Simulation summary

Within rVV10, Sn2GaSbS5 [R3m] is found to have a formation energy from the elements of -0.48 eV/atom.
Within r²SCAN, Pb3ZnS2Te2 [R3m] is found to have a formation energy from the elements of -0.45 eV/atom.
Ti2Cu3Ag [P-6m2] was studied in HSE, where its formation energy from the elements equals 0.05 eV/atom.
NbNi2 [Cmcm] was studied in HSE (remark: doubtful), where its formation energy from the elements equals -0.22 eV/atom.
Zr2VC3 [Immm] was studied in GGA-PBEsol, where its formation energy from the elements equals -0.66 eV/atom.
PbHg4Te3Se2 [C2/m] was studied in TM (remark: doubtful: it includes the strain energy of another functional's geometry), where its formation energy from the elements equals -0.11 eV/atom.
SrLi2SiSSe3 [Cm] was studied in GGA-PBEsol, where its formation energy from the elements equals -1.26 eV/atom.
In5SnBi2SbTe [P1] was studied in r2SCAN+D3(BJ)-ATM, where its formation energy from the elements equals -0.15 eV/atom.
Within r²SCAN, LaCoNiB2 [I-4m2] is found to have a formation energy from the elements of -0.44 eV/atom.
Within MS-B86bl, K2PbGeBr6 [R3] is found to have a formation energy from the elements of -1.15 eV/atom.
Within LDA, Zn3S2Se [Pmn21] is found to have a formation energy from the elements of -0.85 eV/atom.
Within revTPSS, CrB-type vanadium monoboride (remark: doubtful: it includes the strain energy of another functional's geometry) is found to have a formation energy from the elements of -0.93 eV/atom. Measurements on VB (Cmcm) find a formation enthalpy of -138.49 kJ/mol (298 K).
Mg3Hf2Ru [P4/mmm] was studied in TM, where its formation energy from the elements equals -0.15 eV/atom.
Within N12, Si6CSn2Ge3 [C2] (remark: doubtful: it includes the strain energy of another functional's geometry) is found to have a formation energy from the elements of 0.21 eV/atom.
AgIn2S3I [Cm] was studied in GGA-PBEsol, where its formation energy from the elements equals -0.51 eV/atom.
Within r2SCAN+rVV10, Bi2ScInO [P4/mmm] is found to have a formation energy from the elements of -0.76 eV/atom.
Within r2SCAN+D3(BJ), Nb3S3SeTe2 [Cm] is found to have a formation energy from the elements of -0.98 eV/atom.
Within r2SCAN+SOC, TaAlF6 [Fm-3m] is found to have a formation energy from the elements of -2.91 eV/atom.
Within RPA@r2SCAN, ordered Ta1.5Nb0.5Ru [Amm2] is found to have a formation energy from the elements of -0.30 eV/atom.
Within TPSS, YScAuAg [P4mm] (remark: doubtful: it includes the strain energy of another functional's geometry) is found to have a formation energy from the elements of -0.55 eV/atom.
Ni2Cu2InSn [I4mm] was studied in vdW-DF2, where its formation energy from the elements equals 0.02 eV/atom.
SnHgS2 [P-3m1] was studied in PET-OMAD-S (machine-learned potential), where its formation energy from the elements equals -0.28 eV/atom.
TaNb2C3 [P-62c] was studied in HSE, where its formation energy from the elements equals -0.18 eV/atom.
Within MS1, Fe3PtPd2 [Cmmm] (remark: doubtful: it includes the strain energy of another functional's geometry) is found to have a formation energy from the elements of -0.23 eV/atom.